Calculated properties

| Crystal | Space group | Case | Method | Lattice thermal conductivity κL of an individual 100 nm crystallite along the a axis [W/(m·K)] | b-axis κph within one 100 nm crystallite [W/(m·K)] | κL along c in a single 100 nm grain [W/(m·K)] |
|---|---|---|---|---|---|---|
| Sr5Se4S | I4/mmm | at 300 K | r²SCAN+rVV10 | 7.4 | 7.4 | 4.4 |